We ran DFT (LDA) on Br2 Cu1 F1 V1 in P2/m, No. 10 (under 2.5 GPa pressure) and found that its density of states within about 0.2 eV of the Fermi energy is 0.512 states/eV per atom, its spin polarisation near the Fermi level is 98.36 % and its maximum spin magnetic moment on a single atom is 2.920 Bohr magnetons.
When TaNb3C2N2 in Pmm2 (+1.5% biaxial strain in the (001) plane, other dimensions held) is calculated with LAK, the density of states within about 0.2 eV of the Fermi energy is 0.558 states/eV per atom.
We ran DFT-r2SCAN on Hf1 N5 Nb2 Ti2 in R3m, No. 160 (-2% uniaxial strain parallel to [112̄0]) and found that its density of states within about 0.2 eV of the Fermi energy is 0.365 states/eV per atom, its strain-induced change in total energy is 5.547 meV atom⁻¹ and its stress along the uniaxial loading direction (positive for tension) is -8.171 GPa.
We ran DFT-PBE on Au2 Cd1 Ge1 Pt2 in P6̄m2, No. 187 and found that its density of states within about 0.2 eV of the Fermi energy is 0.397 states/eV per atom.